DFT results

| Formula | Space group | Functional | Remark | Average volume per atom [Å³/atom] |
|---|---|---|---|---|
| Hf5VRu4 | P4/mmm | MACE-MPA-0 (machine-learned potential) | not the ground state | 17.2 |
| Ca2Pd3Sb2 | C2/m | r2SCAN | - | 21.8 |
| IrRh5Al8 | P2/m | BEEF-vdW | - | 15.1 |
| Fe5Ni6Ge | Immm | SevenNet-l3i5 (machine-learned potential) | - | 11.6 |
| Ag4Cu | P4/mmm | PBEsol | - | 15.6 |
| LaLu5IrTe2 | Amm2 | optPBE-vdW | - | 26.7 |
| TaW2S4Se2 | Cm | rVV10 | - | 19.9 |
| Zr4CoAg | P4/mcc | r2SCAN+rVV10 | - | 19.6 |
| Cs3Ag2Cl3Br2 | I4/mmm | PET-OMAD-S (machine-learned potential) | - | 35.3 |
| Ag2SiTe3 | P21/c | r2SCAN | - | 29.6 |
| Cu2HgGeTeS3 | Cm | PBEsol | - | 21.5 |
| ZrNbO4 | I41md | PBEsol | - | 12.2 |